Calculated properties

cubic MgSe2(100) deposited on cubic Si(110), lattice match 2 / r2SCAN+rVV10 / separation work: 1.18 J/m² / shortest film–substrate distance: 2.29 Å / dipole potential step across the interface: -0.360 eV
α-GaGeTe(0001) deposited on cubic Ge(111) / r2SCAN+rVV10 / separation work: 0.713 J/m² / shortest film–substrate distance: 3.43 Å / dipole potential step across the interface: -0.405 eV
tetragonal Ta5Si3(110) deposited on fcc Cu(110), lattice match 3 / r2SCAN+rVV10 / separation work: 4.32 J/m² / shortest film–substrate distance: 2.26 Å / Φ(film) − Φ(substrate): -0.221 eV
hexagonal NbSe2(0001) deposited on orthorhombic CuSbS2(001) / r2SCAN+rVV10 (remark: this method failed a lab check: work of separation) / separation work: 0.392 J/m²
Pna21 ZnCl2(110) on 4H SiC(10-10) / r2SCAN+rVV10 / separation work: 1.23 J/m² / shortest film–substrate distance: 1.84 Å / dipole potential step across the interface: 0.684 eV
I-42d CuAlS2(110) on Cmcm YBO3(100) / r2SCAN+rVV10 / separation work: 1.22 J/m² / shortest film–substrate distance: 1.78 Å / dipole potential step across the interface: 2.53 eV
rhombohedral NiBr2(0001) deposited on hexagonal CuScO2(10-10) / r2SCAN+rVV10 / separation work: 0.304 J/m² / shortest film–substrate distance: 3.21 Å / dipole potential step across the interface: 0.238 eV
P63/mmc SrIn2P2(0001) on R-3m RbYS2(0001), fit 2 / r2SCAN+rVV10 / separation work: 0.245 J/m² / shortest film–substrate distance: 3.80 Å / dipole potential step across the interface: 2.42 eV
cubic K2SiF6(110) deposited on cubic Si(110) / r2SCAN+rVV10 / separation work: 0.242 J/m² / shortest film–substrate distance: 1.87 Å / dipole potential step across the interface: -1.57 eV
body-centered cubic Li(110) deposited on monoclinic TaSb2(10-1), lattice match 3 / r2SCAN+rVV10 / separation work: 1.75 J/m² / shortest film–substrate distance: 2.58 Å / Φ(film) − Φ(substrate): -1.64 eV
P63/mmc Tm(0001) on Fd-3m LaMg2(110), fit 3 / r2SCAN+rVV10 / separation work: 2.04 J/m² / shortest film–substrate distance: 3.14 Å / Φ(film) − Φ(substrate): 0.268 eV
Fm-3m KCl(100) on P-6m2 GaSe(0001) / r2SCAN+rVV10 / separation work: 0.195 J/m² / shortest film–substrate distance: 3.67 Å / dipole potential step across the interface: -0.175 eV